According to r2SCAN, a Ga atom (neighbours O at 1.85, 1.95, 1.97 and 2.01 Å; nearest metal Ga at 2.88 Å; 1.67 Å from the defect) with the most spin in its sphere at an O vacancy (charge +1; the missing O was bonded to 3 Ga; nearest metals Ga at 1.7 Å, Ga at 1.9 Å, Ga at 2.5 Å, Ga at 3.0 Å and Ga at 3.5 Å) in amorphous Ga2O3 (remark: not checked against measurements; a learned potential made the glass; this method's Ga and In couplings were 30 to 70% too small in two measured radicals; the isotropic part lacks core polarization; this form is never the stable one in HSE06) has a Fermi contact term of the ⁶⁹Ga nucleus of 1386 MHz, a ⁶⁹Ga principal hyperfine coupling (smallest in magnitude) of 1331 MHz, a ⁶⁹Ga hyperfine principal value (intermediate in magnitude) of 1333 MHz and a largest-magnitude principal value of the ⁶⁹Ga hyperfine tensor of 1495 MHz. At the r2SCAN level, a Ga atom (neighbours O at 1.79, 1.84 and 1.86 Å; nearest metal Ga at 3.03 Å; 2.0 Å from the defect) at an O vacancy (charge +1; the missing O was bonded to 1 In and 2 Ga; nearest metals Ga at 1.8 Å, Ga at 2.0 Å, In at 2.5 Å, In at 3.2 Å and Ga at 3.7 Å) in amorphous InGaZnO4 (cooled at 3 K/ps) (remark: not checked against measurements; a learned potential made the glass; this method's Ga and In couplings were 30 to 70% too small in two measured radicals; the isotropic part lacks core polarization; this form is never the stable one in HSE06) shows a Fermi contact term of the ⁶⁹Ga nucleus of 532 MHz, a ⁶⁹Ga principal hyperfine coupling (smallest in magnitude) of 491 MHz, a ⁶⁹Ga hyperfine principal value (intermediate in magnitude) of 494 MHz and a largest-magnitude principal value of the ⁶⁹Ga hyperfine tensor of 611 MHz.